CsO₈P₂V (C2/m) | r2SCAN | b-axis hole effective mass: 1.5 m_0 | mh* normal to the bc plane: 13 m_0 | effective mass of holes in the c direction: 33 m_0
Cu2CrS4 (I-42m) | r2SCAN+rVV10 shifted to the HSE06 gap | calculated absorption threshold measured from the band-gap energy: 0.39 eV | photon energy at which the direct absorption coefficient reaches 10 μm⁻¹: 1.76 eV | α at 589 nm (direct transitions only): 25 per μm | maximum theoretical PV efficiency for a 0.5-micrometer-thick absorber (direct absorption only): 21.5 %
AsMg₂ (I4/mmm) | r2SCAN | volume-specific absorption cross-section σ_abs/V of a small sphere in H₂O (400–700 nm): 8.6 μm²/μm³ | volume-specific absorption cross-section σ_abs/V of a small sphere in H₂O (700–1350 nm): 1.1 μm²/μm³
AgCrSe₂ (R3m) | r2SCAN | second-order elastic constant C11: 106 GPa | second-order elastic constant C12: 39.4 GPa | second-order elastic constant C13: 53.7 GPa | second-order elastic constant C33: 144 GPa | second-order elastic constant C44: 17.4 GPa | second-order elastic constant C14: -3.8 GPa
Cs₂I₄Po (I4/mmm) | r2SCAN+rVV10 | energy spacing of the two uppermost valence bands: 0.89 eV
BaMn2FeSi2O9 (C2) | r2SCAN+U | bulk modulus B0: 112 GPa
MoRu₂Zn (Fm3̄m) | r2SCAN | L* (CIELAB colour): 85 | CIELAB red-green coordinate a*: -1 | CIELAB yellow-blue coordinate b*: -2 | C* (CIELAB color): 3
O₈SmTlW₂ (C2/c) | HSE06 (remark: 4f levels left out) | calculated minimum direct band gap: 4.53 eV | calculated band gap with SOC: 4.36 eV | calculated direct gap Eg,dir with spin-orbit coupling included: 4.46 eV
Cs₄Np₃O₁₇Si₄ (C2/m) | HSE06 | calculated minimum direct band gap: 0.91 eV
AgNiPd (P4/nmm) | r2SCAN | m(Ni): 0.89 μ_B | m(Pd): 0.16 μ_B
Al₃Ir₂Y (P6/mmm) | r2SCAN | DOS at EF: 0.39 per eV per atom
Ba2Mg3Ge4 (C2/m) | r2SCAN | ωp: 1.90 eV | rms electron group velocity at EF: 3.39 ×10⁵ m/s | product of resistivity and mean free path: 50.6 ×10⁻¹⁶ Ω m² | minimum plasma energy ħω_p: 1.51 eV | maximum plasma frequency: 2.16 eV | product of resistivity and electron mean free path along the most favourable axis: 36.8 ×10⁻¹⁶ Ω m²
BeCl₆PbTl₂ (R3) | r2SCAN+rVV10 | average electron effective mass: 1.90 m_0
CrFe₃Hf₂ (R3̄m) | r2SCAN | DOS at EF: 0.78 per eV per atom
Y4RuIr2 (R-3m) | r2SCAN | DOS at EF: 0.46 per eV per atom
Cs2MgNp2Se6 (C2/m) | r2SCAN+rVV10 | enthalpy of formation: -1.59 eV/atom
Ca₂CuO₆Ru (P2₁/c) | r2SCAN shifted to the HSE06 gap | index of refraction for b-polarized light (589 nm): 2.53 | principal refractive index at 589 nm (axis inclined 16° to c): 2.71 | refractive index for 589 nm light polarised at an angle of 19° to the a-axis: 2.89
FeGa₂SSe₃ (P1) | r2SCAN | mean Bader effective charge QB of Fe: 1.00 e | mean Bader effective charge QB of Ga: 1.13 e | mean Bader effective charge QB of Se: -0.77 e | mean Bader effective charge QB of S: -0.93 e
Co₅Ni₆Pt (Cmmm) | r2SCAN | Co spin moment magnitude (with SOC): 2.02 μ_B | Ni spin moment magnitude (with SOC): 0.80 μ_B | Pt spin moment magnitude (with SOC): 0.35 μ_B | total spin magnetization with SOC: 14.16 μB per formula unit
Al₂MgO₆V (P1) | r2SCAN+U | electron density-of-states effective mass: 8.0 m_0 | effective DOS Nc (T = 300 K): 5.7e+20 cm^-3 | energy difference from the first conduction band to the next with the same spin: 0.09 eV | exchange splitting between the conduction band minima of the two spin channels: 0.77 eV | mh*: 13 m_0 | density-of-states mass md* for holes: 13 m_0
Ba₅Ni₄O₂₁Y₈ (I4/m) | r2SCAN+U | K/G: 1.95 | longitudinal speed of sound: 6.06 km s⁻¹ | transverse wave speed cT: 3.34 km s⁻¹ | average sound velocity: 3.73 km s⁻¹ | Debye temperature: 459 K | minimum lattice thermal conductivity κ_min: 1.2 W/m·K
CdGa2Po4 (I-4) | r2SCAN+rVV10 shifted to the HSE06 gap | ordinary refractive index at 589 nm: 4.41 | refractive index n in the crystallographic c direction at λ = 589 nm: 4.44
LiPm₂S₄Tl (Cmcm) | r2SCAN+rVV10 | electron mass parallel to the a-axis: 0.31 m_0 | electron effective mass along the b axis: 0.90 m_0 | electron effective mass along the c axis: 5.4 m_0
La₂O₆ZnZr (R3̄) | r2SCAN | electric field gradient Vzz at La: 17.4 ×10²¹ V/m² | asymmetry parameter of the electric field gradient at La: 0.00 | La NQCC (absolute value): 86.6 MHz | La NQR frequency ν_NQR (highest line): 18.6 MHz | electric field gradient Vzz at Zn: 1.34 ×10²¹ V/m² | asymmetry parameter of the electric field gradient at Zn: 0.00